First-principles data

| compound | space group | case | method | remark | defect formation energy [eV] |
|---|---|---|---|---|---|
| Al4Ga3BN8 | Cm | point defect V_N× (site 2 of 6), supercell size: 48 atoms, reference: pure elements | HSE06 hybrid DFT | - | 4.14 |
| In3Ga3Se5Te | P3m1 | neutral Ga vacancy (site 1 of 3), 48-atom cell, from the pure elements | DFT-LDA | doubtful: it includes the strain energy of another functional's geometry | 2.04 |
| MnWO4 | P2/c | neutral W vacancy, 24-atom cell, from the pure elements | r2SCAN meta-GGA | doubtful | 8.91 |
| CsKCdSn intermetallic | Amm2 | point defect Cd_Sn× (site 2 of 2), supercell size: 32 atoms, reference: pure elements | PET-OMat-S (machine-learned potential) | - | 1.03 |
| CrN2 (chromium nitride) | P-6m2 | point defect V_Cr×, N-rich environment, 36 atoms per supercell | r2SCAN+rVV10 | - | 5.31 |
| V2Hf3Se9Te | P3m1 | point defect O_i×, supercell size: 45 atoms, reference: pure elements | r2SCAN+D3(BJ) | doubtful: it includes the strain energy of another functional's geometry | -0.73 |
| InGaAl3P5 (indium gallium aluminum phosphide) | P1 | point defect V_Al× (site 2 of 3), supercell size: 40 atoms, reference: pure elements | HSE06 hybrid DFT | doubtful: it includes the strain energy of another functional's geometry | 5.66 |
| La2CuGa4Al3 intermetallic | P-4m2 | point defect V_La×, supercell size: 30 atoms, reference: pure elements | PET-OMat-S (machine-learned potential) | - | 3.36 |